Computed values

## Au₃Na₂Si₂ (C2/m)
DFT (r2SCAN) results
real permittivity ε′ at 633 nm: 0.15
dielectric loss factor ε″ at 633 nm wavelength: 15

## ZnPd₂Mg₈ (Cm)
DFT (r2SCAN) results
real permittivity ε′ at 633 nm: -19
dielectric loss factor ε″ at 633 nm wavelength: 19

## Al₃PdRh₂Zr₂Hf (Amm2)
DFT (r2SCAN) results
real permittivity ε′ at 633 nm: 3.7
dielectric loss factor ε″ at 633 nm wavelength: 28

## τ-Ni₂₁Ta₂B₆
DFT (r2SCAN) results
real permittivity ε′ at 633 nm: 1.5
dielectric loss factor ε″ at 633 nm wavelength: 26

## GaNi₂La₄Ge₄ (C2/m)
DFT (r2SCAN) results
real permittivity ε′ at 633 nm: 1.5
dielectric loss factor ε″ at 633 nm wavelength: 20

## PtMn₂Hf₃ (P4/mmm)
DFT (r2SCAN) results
real permittivity ε′ at 633 nm: 3.8
dielectric loss factor ε″ at 633 nm wavelength: 24

## Sn₄Ni₂Mg (R3̄m)
DFT (r2SCAN) results
real permittivity ε′ at 633 nm: 5.3
dielectric loss factor ε″ at 633 nm wavelength: 23

## CrAl₂S₄ (Fd3̄m)
DFT (r2SCAN) results
real permittivity ε′ at 633 nm: 5.0
dielectric loss factor ε″ at 633 nm wavelength: 0.04

## Pt₅CaSb₂ (Immm)
DFT (r2SCAN) results
real permittivity ε′ at 633 nm: -4.1
dielectric loss factor ε″ at 633 nm wavelength: 18

## ZnPtMgSc (F4̄3m)
DFT (r2SCAN) results
real permittivity ε′ at 633 nm: -6.2
dielectric loss factor ε″ at 633 nm wavelength: 5.6

## In₃YLa₂ (P4/mmm)
DFT (r2SCAN) results
real permittivity ε′ at 633 nm: -5.1
dielectric loss factor ε″ at 633 nm wavelength: 21

## TiZnAl (P-6m2)
DFT (r2SCAN) results
real permittivity ε′ at 633 nm: 2.6
dielectric loss factor ε″ at 633 nm wavelength: 15

## CrCo2Ru (P4/mmm)
DFT (r2SCAN) results
real permittivity ε′ at 633 nm: 7.5
dielectric loss factor ε″ at 633 nm wavelength: 48

## TaV2C2 (R-3m)
DFT (r2SCAN) results
real permittivity ε′ at 633 nm: 1.8
dielectric loss factor ε″ at 633 nm wavelength: 22

## Zn₃PdY₄ (P4/mmm)
DFT (r2SCAN) results
real permittivity ε′ at 633 nm: -2.2
dielectric loss factor ε″ at 633 nm wavelength: 14

## Zr₂YN₃ (P3̄m1)
DFT (r2SCAN) results
real permittivity ε′ at 633 nm: -8.1
dielectric loss factor ε″ at 633 nm wavelength: 1.9

## Pd8Ga2Al (C2/m)
DFT (r2SCAN) results
real permittivity ε′ at 633 nm: -6.4
dielectric loss factor ε″ at 633 nm wavelength: 17

## Sn₄SbTe₃ (I4/mmm)
r2SCAN+rVV10 results
real permittivity ε′ at 633 nm: -24
dielectric loss factor ε″ at 633 nm wavelength: 39

## pyrite-type SiP2 (Pa-3)
DFT (r2SCAN) results
real permittivity ε′ at 633 nm: 29
dielectric loss factor ε″ at 633 nm wavelength: 9.1

## Al₂CoY (Cmcm)
DFT (r2SCAN) results
real permittivity ε′ at 633 nm: 1.6
dielectric loss factor ε″ at 633 nm wavelength: 18

## CuAsTeO₆ (P3̄1c)
r2SCAN+U results
real permittivity ε′ at 633 nm: 4.9
dielectric loss factor ε″ at 633 nm wavelength: 1.9

## CuCoY₂ (Amm2)
DFT (r2SCAN) results
real permittivity ε′ at 633 nm: -2.4
dielectric loss factor ε″ at 633 nm wavelength: 19

## SrPd4In2Ga (R-3m)
DFT (r2SCAN) results
real permittivity ε′ at 633 nm: -7.0
dielectric loss factor ε″ at 633 nm wavelength: 9.8

## Sn₃SeS₂ (C2/c)
r2SCAN+rVV10 results
real permittivity ε′ at 633 nm: 19
dielectric loss factor ε″ at 633 nm wavelength: 31